DFT results

Crystal & Symmetry & System & Theory & Remark & Result \\
\hline
gas-phase reaction Hf(CH3)2Cp2 + SiH(NH2)3 → HfH(CH3)2Cp + Si(NH2)3(cyclo[CHCHCHCHCH]) & - & second reactant: a molecular model of a hydride on nitride; surface modeled: silicon nitride & ωB97X-D3(BJ) & - & Hf-C distance (reacting bond in the first reactant) 2.50 Å; Hf-C Mayer bond order (reacting bond in the first reactant) 1.67; Hirshfeld charge on the Hf in the first reactant 0.53 e; Si-H distance (reacting bond in the second reactant) 1.49 Å; Si-H Mayer bond order (reacting bond in the second reactant) 0.95; Hirshfeld charge on the Si in the second reactant 0.42 e \\
Co(NO) adsorbed on Al/Co-terminated CoAl(110) precovered with 11.0 O per nm² & - & 0.91 nm² cell & rev-vdW-DF2 & this method missed its lab check on clean surfaces & formation energy (against Co(s), NH3(g), H2O(g) and H2(g)) 2.65 eV \\
aluminium arsenide & No. 216 & Mn substituting for Al at the Al-core 60° perfect dislocation, Burgers vector 1/2⟨110⟩, line along ⟨110⟩, glide plane (111), core structure: glide set, with a 5/7 ring and a single period, one defect per 16.1 Å of line & HSE06 on r²SCAN geometries & not checked against measurements & most stable charge state (at the core, Fermi level at mid-gap) -1 e; most stable charge state (in the bulk, Fermi level at mid-gap) -1 e; transition level above the bulk valence band (+1/0, in the bulk) 0.03 eV; transition level above the bulk valence band (0/-1, in the bulk) 0.34 eV \\
atomically adsorbed iodine on Cl-covered NiSi2(111) (Si-terminated, initial Cl coverage 8.7 per nm²) & - & 1.15 nm² surface supercell & rev-vdW-DF2 & this method missed its lab check on clean surfaces; the surface itself rearranges; the layer rearranges into a higher form than its reference, and a lower one may exist & adsorption energy (negative if bound) -1.23 eV; change in adsorption energy from the clean surface (positive if weaker) 1.29 eV \\
the aqueous cleavage of the Zr-O bond of Zr(OSiH3)2(OH)-OSiH3 (a cluster model of a silicate of Zr) by acid hydrolysis with H3O⁺ & - & 3 further explicit waters, etchant at 1 mol/L, hydrolysis & ωB97M-V/SMD//B3LYP-D4 & this method missed its lab check; includes the metal's uptake of water; the metal may hold too few waters; forms with a further bridge, which can be much lower, were left out & Gibbs energy of the reactant complex relative to the separated reactants (25 °C) -51.7 kJ/mol; Gibbs energy of the transition state relative to the separated reactants (Zr-O breaks, 25 °C) -5.4 kJ/mol; Gibbs energy of the product complex relative to the separated reactants (25 °C) -18.8 kJ/mol \\
reaction of the F⁻ anion with Ti(OH)F2–OTi(OH)3 (model compound for TiO2) that cleaves the Ti–O linkage in water & - & extra explicit waters: 3, etchant: 1 M, path: new group binds to the metal first & LC-ωPBE-D3(BJ)/SMD//B3LYP-D4 & this method missed its lab check; includes the metal's uptake of water; the metal may hold too few waters; forms with a further bridge, which can be much lower, were left out & Gibbs energy of the reactant complex relative to the separated reactants (25 °C) -11.5 kJ/mol; Gibbs energy of the first transition state relative to the separated reactants (Ti-F forms and H transfer, 25 °C) 10.9 kJ/mol; Gibbs energy of the first intermediate relative to the separated reactants (with the bond whole and a new group other than water on the metal, 25 °C) -37.8 kJ/mol; Gibbs energy of the second transition state relative to the separated reactants (H transfer, 25 °C) 0.0 kJ/mol; Gibbs energy of the second intermediate relative to the separated reactants (with the bond whole and a new group other than water on the metal, 25 °C) -29.6 kJ/mol; Gibbs energy of the product complex relative to the separated reactants (25 °C) -10.9 kJ/mol \\
an As vacancy with added 2 F near the interface of Al2O3 on cation-terminated In0.5Ga0.5As(001) & - & 2.0 Å into the In0.5Ga0.5As from interface 1, the upper cation-terminated (001) face of In0.5Ga0.5As against Al2O3 & HSE06 & one site in one model & net spin moment (charge state +1) 0.00 μB \\
low-cristobalite SiO2(101) (single-silanol coverage: 4.9 nm⁻²) & - & band of the Hf-O stretch of O bonded to Hf and Y (one mode per cell) at the reacting site after the step Y-O-H* + HfCl4 → Y-O-HfCl3* + HCl (earlier: YCp3 binds at O-H and loses Cp as CpH, then H2O replaces the grafted group's Cp with OH, releasing CpH (twice)), 1.6 nm² supercell & rev-vdW-DF2 & one OH had gained or lost an atom beforehand, which the equation doesn't show; the product may have lower forms & mean length of the stretching bonds 1.849 Å \\
carbon & No. 227 & vacancy–vacancy complex (v_C–v_C), net spin moment: 1 μB for charge -1, 0 μB for charge -2 & HSE06 & the spin is unsure; may be a broken-symmetry spin state & mass-weighted displacement ΔQ between the charge states (-1/-2) 0.34 amu^½ Å; largest displacement of an atom between the charge states (-1/-2) 0.04 Å \\
gas-phase reaction Al(GeH3)Cl2 → AlCl2 + GeH3 & - & - & a collision-limit estimate on r²SCAN-D4//PBE0-D3(BJ) & not checked against measurements & log10 of an upper bound on the high-pressure rate constant in s⁻¹ (200 °C) -12.0; log10 of an upper bound on the high-pressure rate constant in s⁻¹ (300 °C) -6.9; log10 of an upper bound on the high-pressure rate constant in s⁻¹ (400 °C) -3.2 \\
Zn/Sb co-substituted anatase TiO2 with 4 Zn and 8 Sb on the Ti sublattice per 12 f.u. & - & energetically most favorable arrangement found, no external stress, Cm space group, axes of the anatase parent cell with a ≤ b & LDA & the same calculation in PBEsol on the r2SCAN+rVV10 structure missed its lab check; the gap is narrow, which makes responses unsure & optical permittivity along a 4.51; optical permittivity along b 4.59; optical permittivity along c 4.41 \\
a free-standing (001) film of 6 cation layers cut from polar orthorhombic (Pca21) Hf0.5Zr0.5O2 & - & polar axis c, Hf and Zr in alternate planes, 1×2 cell, with 2 × (OH⁻ added on the positive face and H⁺ added on the negative face), doped with 1 Ce for Hf per 53 Å² cell, dopants in the outermost cation layer at the polarization's negative face & PBEsol on r²SCAN+rVV10 geometries & not checked against measurements; sensitive to the arrangement of H & change on doping in the vacuum-level step (polarization's positive face minus polarization's negative face) -0.52 eV \\
GeS2 in non-crystalline form & - & reaction S-S + H2 → S-H + H-S of one molecule with one S-S bond, averaged over 2 representative bonds & rev-vdW-DF2 on r²SCAN+rVV10 geometries & barely checked against measurements; a learned potential made the glass; probably about 0.2 eV too low, to judge by coupled cluster on molecules; many such bonds gave no path & activation barrier (from the molecule's lowest state beside the bond) 1.91 eV \\
SiHCl3* → SiCl3* + H* over RuSi(110) in the CsCl structure type, Ru/Si-terminated, carrying 3.1 PF3/nm² & - & 0.97 nm² surface supercell & rev-vdW-DF2 & - & Si-H distance in the transition state (breaking bond) 1.59 Å; magnitude of the transition state's imaginary frequency (rigid slab) 76 cm-1; net Bader charge on the adsorbate in the transition state 0.03 e; zero-point correction to the forward barrier -0.04 eV \\
luzonite Ga0.75Al0.25As & No. 215 & W-for-Al substitution (W_Al), ordered phase of the alloy, optimal growth conditions for incorporation, chemical potentials of 0 eV (W) and -1.09 eV (Al) relative to their elemental references & r²SCAN with HSE06 band edges & not checked against measurements & formation energy with Fermi level at valence band top (charge +3) 2.61 eV; formation energy with Fermi level at valence band top (charge +1) 1.79 eV; formation energy with Fermi level at valence band top (charge 0) 2.81 eV; formation energy with Fermi level at valence band top (charge -1) 4.17 eV; formation energy with Fermi level at valence band top (charge -2) 6.32 eV; formation energy with Fermi level in mid gap 2.63 eV \\
diffusion of the interstitial O along the Σ5 (210)[001] symmetric tilt grain boundary in L12 Al3Sc & - & - & RPBE & not checked against measurements & segregation energy from the same defect in bulk Al3Sc (negative if bound) -0.66 eV \\
SiO2-covered Si(001) & - & Si dangling bond (backed by three Si, a model of the Pb1 centre) with added CH3 (charge 0; 0.5 Å into the amorphous SiO2 from the interface; nearest its centre are C at 0.1 Å, H at 1.1 Å and H at 1.1 Å) in a stack & PBEsol on HSE06 geometries & atoms' shifts narrowly missed their lab check; one small model of the interface & initial-state Si 2p binding-energy shift caused by the defect (one atom 3.4 Å from the defect's centre, the higher in value of 2 sorts there) 0.05 eV; initial-state O 1s binding-energy shift caused by the defect (mean over 2 atoms 3.5 Å from the defect's centre) 0.04 eV; initial-state Si 2p binding-energy shift caused by the defect (one atom 3.5 Å from the defect's centre) -0.05 eV; initial-state Si 2p binding-energy shift caused by the defect (one atom 3.6 Å from the defect's centre) 0.02 eV; initial-state O 1s binding-energy shift caused by the defect (one atom 3.8 Å from the defect's centre) 0.00 eV; initial-state Si 2p binding-energy shift caused by the defect (mean over 2 atoms 3.8 Å from the defect's centre) 0.02 eV \\
beta-gallia & - & Sb-for-Ga substitution (Sb_Ga), Ga site, CN = 6 (O), d_avg = 2.00 Å, M = 1 μB (q = +1), 0 μB (q = 0) & DD-r²SCAN & one charge is never the lowest (negative U); such values missed their lab check & vertical emission energy if radiative (electron capture at charge +1) 0.25 eV; vertical photoionization energy (electron release from charge 0) 2.79 eV \\
reaction Co(tmeda)Cl2* → CoCl2* + tmeda* on Si-terminated CoSi2(111) precovered with 5.4 CH3 per nm² & - & 1.49 nm² cell, tmeda: tetramethylethylenediamine & optB88-vdW//rev-vdW-DF2 & the same calculation in rev-vdW-DF2 missed its lab check on clean surfaces' barriers; the surface itself rearranges; any barrier to entering the layer is left out; DFT didn't follow the whole path & energy of the transition state relative to the gas-phase reactant -1.23 eV \\
interstitial C in the subsurface of Al-terminated Al3Ti(110) & - & C areal density 1.4 nm⁻², energetically preferred site in the top 2.15 Å of the solid & r²SCAN+rVV10 on rescaled rev-vdW-DF2 geometries & the same calculation in rev-vdW-DF2 missed its lab check on pure metals & absorption energy (C taken from gaseous CH4 minus 2 H2, negative if exothermic) 1.29 eV; energy relative to C on the surface -1.09 eV \\
CoCl2/CoSi(100) adsorption system (Co/Si-terminated, 20.5 Co/nm² preadsorbed) & - & 1.17 nm² surface supercell & RPBE//rev-vdW-DF2 & the same calculation in rev-vdW-DF2 missed its lab check on clean surfaces; it may split as it lands & adsorption energy (negative if bound) -2.88 eV; change in adsorption energy from the clean surface (positive if weaker) -0.27 eV \\
amorphous Ga-Zn oxide (Ga:Zn = 1:5) & - & H atom (neighbours Zn at 1.62 Å (which has 3 O), Zn at 1.73 Å (3 O); nearest O at 2.55 and 2.76 Å) at an O vacancy holding one H (charge 0; as H on metal; the missing O was bonded to 4 Zn; nearest metals Zn at 1.8 Å, Zn at 1.9 Å, Zn at 2.1 Å, Zn at 2.4 Å and Zn at 3.6 Å) & LAK on r²SCAN geometries & a learned potential made the glass; this form is never the stable one in HSE06 & net s spin on the atom (in its PAW sphere) 0.001 electrons \\
short-circuited Zr(0001)/Hf0.5Zr0.5O2(001)/Zr(0001) capacitor with a polar Pca2_1 film & - & 8 cation planes thick, ordered alloy, hcp Zr strained to fit the film, abrupt single-domain model, polarization counted from cubic fluorite, polarized from bottom to top, with one O moved from the film's outermost layer into the electrode at the top interface, one per 79 Å², neutral cell, planes counted from the interface that the polarization points away from & r²SCAN+rVV10 & not checked against measurements; the electrode is strained by up to 6.6%; an electrode reconstructed & mean cation Bader charge in cation plane 7 2.65 e; mean cation Bader charge in cation plane 8 1.89 e \\
AlN(0001), with three F for every four top Al atoms & - & surface Al atom (bonded to 3 N, and to F of the adsorbate; 1.7 Å below the adsorbate-free surface's top heavy atom) beside reacted CF2 (split into C (on Al and N) and 2 × F (on Al)), coverage 1.00 per nm² & HSE06 ΔSCF on r²SCAN+rVV10 geometries & its lab check passed, but had no case like this; the slab has an unscreened polarization field; the slab's own field lowers the top's lines by roughly 0.55 eV against the substrate's; its calibration, in a metal, may not carry over; other products may be lower & core-level Al 2p3/2 binding energy (from the vacuum level of the adsorbate-free surface, calibrated to one measured line) 79.99 eV \\